Simulation summary

Al1 In2 P3 in P3m1, No. 156, on the lattice of In2AlAs3
functional: DFT-r2SCAN
elastic constant C33: 108.3 GPa
elastic constant C44: 32.68 GPa
Poisson's ratio (Hill average): 0.185
longitudinal speed of sound in a polycrystal: 5.082 km/s
transverse speed of sound in a polycrystal: 3.159 km/s
elastic Debye temperature: 347.6 K

O6 Pb1 Sr2 Ti1 in P4/mmm, No. 123
functional: DFT-PBEsol
elastic constant C33: 283.2 GPa
elastic constant C44: 68.23 GPa

Cd2 Te3 Zn1 in I4̄m2, No. 119
functional: DFT-PBE
elastic constant C33: 51.65 GPa
elastic constant C44: 21.10 GPa
Poisson's ratio (Hill average): 0.318
longitudinal speed of sound in a polycrystal: 3.262 km/s
transverse speed of sound in a polycrystal: 1.684 km/s
elastic Debye temperature: 173.4 K

Sc2GaN3 in P4/mmm
functional: DFT-PBEsol
elastic constant C33: 373.7 GPa
elastic constant C44: 158.0 GPa
Poisson's ratio (Hill average): 0.214
longitudinal speed of sound in a polycrystal: 8.840 km/s
transverse speed of sound in a polycrystal: 5.332 km/s
elastic Debye temperature: 797.3 K

ordered Ga₀.₅Al₀.₅As in P3m1, No. 156
functional: DFT-PBE
elastic constant C33: 137.8 GPa
elastic constant C44: 32.42 GPa
Poisson's ratio (Hill average): 0.243
Vickers hardness (empirical estimate): 5.941 GPa
longitudinal speed of sound in a polycrystal: 5.191 km/s
transverse speed of sound in a polycrystal: 3.024 km/s

Ge2 Si2 Ta1 W1 in P4/mmm, No. 123
functional: DFT-PBEsol
elastic constant C33: 426.6 GPa
elastic constant C44: 187.0 GPa
Poisson's ratio (Hill average): 0.185
longitudinal speed of sound in a polycrystal: 6.140 km/s
transverse speed of sound in a polycrystal: 3.815 km/s
elastic Debye temperature: 512.0 K

Cd1 Pb2 Se1 Te2 in P3̄m1, No. 164
functional: DFT-PBE
elastic constant C33: 62.78 GPa
elastic constant C44: 18.75 GPa
Poisson's ratio (Hill average): 0.326
longitudinal speed of sound in a polycrystal: 2.966 km/s
transverse speed of sound in a polycrystal: 1.509 km/s
elastic Debye temperature: 159.8 K

Ge1 Pb2 in I4̄m2, No. 119
functional: DFT (LDA)
elastic constant C33: 58.92 GPa
elastic constant C44: 25.85 GPa